Computed values

rhombohedral Li8ZrO6 in R-3, #148 by revTPSS (remark: doubtful: it includes the strain energy of another functional's geometry) → formation enthalpy -2.2 eV/atom; vs measured: formation enthalpy = -3564.8 kJ/mol (298 K)
cubic SrMgGe in F-43m, #216 by GGA-PBEsol → formation enthalpy -0.4 eV/atom
SnSi2C3 in Imm2 by PET-OMAD-S (machine-learned potential) → formation enthalpy 0.6 eV/atom
rhombohedral zinc tin arsenide (ZnSnAs2) in R3m, #160 by DFT-LDA → formation enthalpy -0.1 eV/atom; vs measured: ZnSnAs2 (I-42d): formation enthalpy = -58.6 kJ/mol, or -0.152 eV/atom
cubic Ga4AsSb3 in P-43m, #215 by GGA-PBE → formation enthalpy -0.2 eV/atom
orthorhombic GaAl3Sb4 in Pmm2, #25 by MACE-MPA-0 (machine-learned potential) (remark: doubtful: it relaxed to a cell whose proportions differ from the given one's by over 8%) → formation enthalpy 0.0 eV/atom
FeCo2Ni2 in I4/mmm by MACE-MPA-0 (machine-learned potential) → formation enthalpy 0.0 eV/atom
trigonal GeSiCSn in P3m1, #156 by RPBE → formation enthalpy 0.4 eV/atom
TaWMo2N2 in P21/m by r2SCAN meta-GGA (remark: doubtful: it includes the strain energy of another functional's geometry) → formation enthalpy -0.5 eV/atom
rhombohedral Co3Au3Sn2 in R-3m, #166 by GGA-PBE (remark: doubtful: it relaxed to a cell whose proportions differ from the given one's by over 8%) → formation enthalpy 0.1 eV/atom
monoclinic Ga3AlN2Sb2 in Cm, #8 by PET-MAD-S 1.6 (machine-learned potential) → formation enthalpy -0.1 eV/atom
L12 Ag3In by WC → formation enthalpy 0.0 eV/atom
InGa2AlP4 in Cm by MACE-MPA-0 (machine-learned potential) → formation enthalpy -0.4 eV/atom
monoclinic SbVF8 in C2/m, #12 by PBE+D3(BJ) → formation enthalpy -2.4 eV/atom
Na2PbSiO4 in Pmmm by SevenNet-0 (machine-learned potential) (remark: doubtful: it includes the strain energy of another functional's geometry) → formation enthalpy -1.5 eV/atom
δ-titanium nitride by GGA-PBEsol → formation enthalpy -2.0 eV/atom; vs measured: formation enthalpy = -337.6 kJ/mol (298.15 K)
monoclinic ScGaAl2O6 in Cm, #8 by r2SCAN meta-GGA (remark: doubtful: it includes the strain energy of another functional's geometry) → formation enthalpy -3.0 eV/atom
YbGeP2 in P3m1 by PET-OMat-S (machine-learned potential) (remark: doubtful: the cells may differ in a second way, such as a distortion that only some of them made, so their differences needn't come from the stated change) → formation enthalpy -0.5 eV/atom
cubic CuMg in Pm-3m, #221 by AM05 → formation enthalpy 0.0 eV/atom
FeCo3Ni3Ge in P4mm by PBE+rVV10L (remark: doubtful: it includes the strain energy of another functional's geometry) → formation enthalpy -0.1 eV/atom
tetragonal Cs2PbSnCl6 in P4/mmm, #123 by GGA-PBE → formation enthalpy -1.5 eV/atom
monoclinic Cu2SnSiO4 in Cm, #8 by rev-vdW-DF2 → formation enthalpy -1.0 eV/atom
tetragonal AuBi3 in P4/mmm, #123 by PET-OMat-S (machine-learned potential) → formation enthalpy 0.2 eV/atom
cubic KScTi2O6 in Fm-3m, #225 by r2SCAN meta-GGA → formation enthalpy -2.9 eV/atom